With a mean-field microkinetic model on RPBE//rev-vdW-DF2 (worse than guessing on published processes), we obtain for thermal ALD of RuAl on Al-terminated RuAl(100) from Ru(acac)3, then Al(CH3)2Cl, then H2 (doses: 10 Pa for 2 s then 100 Pa for 10 s then 100 Pa for 10 s, with 5 s purges, acac: acetylacetonate) (remark: this model missed its lab check; the model has no sink for the precursor's carbon, so any that stays limits growth; saturation is unsure, as dense layers rebuild the surface; the cycles deposit an excess of the co-reactant's metal; the co-reactant alone keeps depositing its own metal) a net Al GPC at 300 °C of 2.4 atoms/nm², a net Ru GPC at 300 °C of 0.00 atoms/nm², a net Al GPC at 400 °C of 96 atoms/nm² and a net Ru GPC at 400 °C of 0.00 atoms/nm².
With a mean-field microkinetic model on r2SCAN+rVV10//rev-vdW-DF2 (worse than guessing on published processes), we obtain for thermal ALD of Al3Sc on Al/Sc-terminated Al3Sc(111) from Sc(MeCp)3, then AlH(CH3)2 (doses: 10 Pa for 2 s then 100 Pa for 10 s, with 5 s purges) (remark: this model missed its lab check; growth from the precursor alone may be false; the precursor already loosens a ligand as it lands; the model has no sink for the precursor's carbon, so any that stays limits growth; the cycles deposit an excess of the co-reactant's metal, with solid C favoured; the co-reactant alone keeps depositing its own metal) a net Al GPC at 200 °C of 20 atoms/nm², a net Sc GPC at 200 °C of 0.00 atoms/nm², a net Al GPC at 300 °C of 4100 atoms/nm², a net Sc GPC at 300 °C of 0.00 atoms/nm², a net Al GPC at 400 °C of 200000 atoms/nm² and a net Sc GPC at 400 °C of 0.00 atoms/nm².
Calculations on thermal ALD of TiAl on Al-terminated γ-TiAl(110) from TiCl4, then Al(N(CH3)2)3, then H2 (doses: 10 Pa for 2 s then 100 Pa for 10 s then 100 Pa for 10 s, with 5 s purges) with a mean-field microkinetic model on RPBE//rev-vdW-DF2 (worse than guessing on published processes) (remark: this model missed its lab check; saturation is unsure, as dense layers rebuild the surface; etching, with solid C favoured; that may be false, as this functional puts deposition too far uphill; the amount may depend on the film's assumed reach) yield a net Al GPC at 300 °C of -7.5 atoms/nm², a net Ti GPC at 300 °C of -7.5 atoms/nm², a net Al GPC at 400 °C of -7.5 atoms/nm² and a net Ti GPC at 400 °C of -7.5 atoms/nm².
With a mean-field microkinetic model on RPBE//rev-vdW-DF2 (worse than guessing on published processes), we obtain for CoAl film growth from [Co(acac)3]–AlCl3–H2 thermal ALD cycles on CoAl(110) terminated by both aluminum and cobalt (doses: 10 Pa for 2 s then 100 Pa for 10 s then 100 Pa for 10 s, with 5 s purges, acac: acetylacetonate) (remark: this model missed its lab check; the model has no sink for the precursor's carbon, so any that stays limits growth; no growth of CoAl; that may be false, as this functional puts deposition too far uphill) a net Al GPC at 100 °C of 0.00 atoms/nm², a net Co GPC at 100 °C of 0.00 atoms/nm², a net Al GPC at 200 °C of 0.00 atoms/nm², a net Co GPC at 200 °C of 0.00 atoms/nm², a net Al GPC at 300 °C of 0.00 atoms/nm² and a net Co GPC at 300 °C of 0.00 atoms/nm².
Calculations on Al3Ti thermal ALD with alternating TiCl4 and AlH(CH3)2 pulses, TiCl4 first, on Al-terminated Al3Ti(110) (doses: 10 Pa for 2 s then 100 Pa for 10 s, with 5 s purges) with a mean-field microkinetic model on rev-vdW-DF2 (worse than guessing on published processes) (remark: this model missed its lab check; saturation is unsure, as dense layers rebuild the surface; the cycles deposit an excess of the co-reactant's metal, off the film's composition, with solid C favoured; the amount may depend on the film's assumed reach; the co-reactant alone keeps depositing its own metal) yield a net Al GPC at 300 °C of 490000 atoms/nm² and a net Ti GPC at 300 °C of 7.2 atoms/nm².
Calculations on thermal ALD of CuAl2 on Al-terminated θ-CuAl2(001) from Cu(acac)2, then AlH3(N(CH3)3) (doses: 10 Pa for 2 s then 100 Pa for 10 s, with 5 s purges, acac: acetylacetonate) with a mean-field microkinetic model on r2SCAN+rVV10//rev-vdW-DF2 (worse than guessing on published processes) (remark: this model missed its lab check; the precursor already loosens a ligand as it lands; the model has no sink for the precursor's carbon, so any that stays limits growth; saturation is unsure, as dense layers rebuild the surface; the cycles deposit an excess of the co-reactant's metal, off the film's composition, with solid Al2O3 favoured; the co-reactant alone keeps depositing its own metal) yield a net Al GPC at 100 °C of 200 atoms/nm² and a net Cu GPC at 100 °C of 2.0 atoms/nm².
With a mean-field microkinetic model on r2SCAN+rVV10//rev-vdW-DF2 (worse than guessing on published processes), we obtain for NiAl-on-NiAl(110) thermal ALD (Al/Ni-terminated starting surface, Ni(CH2CHCH2)2 pulse, then AlI3 pulse, then H2 pulse) (doses: 10 Pa for 2 s then 100 Pa for 10 s then 100 Pa for 10 s, with 5 s purges) (remark: this model missed its lab check; growth from the precursor alone may be false; the model has no sink for the precursor's carbon, so any that stays limits growth; self-limited growth, off the film's composition, with solid C favoured) a net Al GPC at 200 °C of 0.00 atoms/nm² and a net Ni GPC at 200 °C of 1.5 atoms/nm².
Calculations on thermally activated (plasma-free) ALD of Al3Ta on Al3Ta(110) with Al termination, exposures in the order Ta(CH3O)5, Al(CH3)2Cl, H2 (doses: 10 Pa for 2 s then 100 Pa for 10 s then 100 Pa for 10 s, with 5 s purges) with a mean-field microkinetic model on r2SCAN+rVV10//rev-vdW-DF2 (worse than guessing on published processes) (remark: this model missed its lab check; the model has no sink for the precursor's carbon, so any that stays limits growth; saturation is unsure, as dense layers rebuild the surface; self-limited growth, off the film's composition, with solid TaC favoured) yield a net Al GPC at 200 °C of 0.12 atoms/nm² and a net Ta GPC at 200 °C of 0.39 atoms/nm².
With a mean-field microkinetic model on RPBE//rev-vdW-DF2 (worse than guessing on published processes), we obtain for thermal ALD of RhAl on Al/Rh-terminated RhAl(110) from Rh(C2H4)2Cp, then Al(CH3)2Cl, then H2 (doses: 10 Pa for 2 s then 100 Pa for 10 s then 100 Pa for 10 s, with 5 s purges) (remark: this model missed its lab check; the model has no sink for the precursor's carbon, so any that stays limits growth; no growth of RhAl; that may be false, as this functional puts deposition too far uphill) a net Al GPC at 100 °C of 0.00 atoms/nm² and a net Rh GPC at 100 °C of 0.00 atoms/nm².
With a mean-field microkinetic model on rev-vdW-DF2 (worse than guessing on published processes), we obtain for thermal ALD of IrAl on Al/Ir-terminated IrAl(110) from Ir(acac)(CO)2, then Al(C2H5)3 (doses: 10 Pa for 2 s then 100 Pa for 10 s, with 5 s purges, acac: acetylacetonate) (remark: this model missed its lab check; growth from the precursor alone may be false; the model has no sink for the precursor's carbon, so any that stays limits growth; no growth of IrAl, with solid Al2O3 favoured; that may be false, as this functional puts deposition too far uphill; not yet steady) a net Al GPC at 400 °C of 0.0096 atoms/nm² and a net Ir GPC at 400 °C of 0.00 atoms/nm².